DFT results

formula	symmetry	case	method	remark	result
TeAsI	P3m1	-	PET-MAD-S 1.6+D3(BJ) (machine-learned potential)	-	heat of formation -0.26 eV atom⁻¹
ordered Sr0.75Ca0.25Br2	#139	-	DFT (LDA)	-	volume per atom 30.4 Å³/atom
ScIn3Se6	#146	keeping the ScIn3S6 lattice	DFT-r2SCAN	-	average nearest-neighbor distance ⟨dNN⟩ 2.558 angstrom; mean Se-site bond distance (CN = 4) 2.629 angstrom
La2GaAl2Ge	#187	+1% biaxial strain parallel to (0001)	DFT-HSE06	-	theoretical electronic band gap 0.00 eV
ZrNbW2C2	Pm	-	DFT-r2SCAN	-	mean Zr-site bond distance (CN = 3) 2.278 angstrom
Al2BiSbTe4	#10	keeping the Al2BiAsTe4 lattice	DFT-r2SCAN	-	wavenumber of the lowest-lying optical phonon at the Brillouin zone centre (negative if imaginary) 23.77 cm-1
MgCd6O7	#44	-	MACE-MPA-0 (machine-learned potential)	-	heat of formation -1.36 eV atom⁻¹
K2VI3F	#71	-	PBEsol+SOC	-	magnetization M 0.43 Bohr magnetons per atom
YAlSi	#187	-	DFT-PBEsol	doubtful	bulk resistivity at room temperature 24.2 μΩ cm
Zn5InGe	#123	keeping the Au5InGe lattice	DFT-PBEsol	doubtful	DOS within ~0.2 eV of EF 0.268 states/eV per atom
CsLuScF7	#38	-	TPSS	-	theoretical direct band gap 5.869 eV
Ca2Cu2NAs	#187	-	DFT-HSE06	-	wavenumber of the lowest-lying optical phonon at the Brillouin zone centre (negative if imaginary) -164.5 cm-1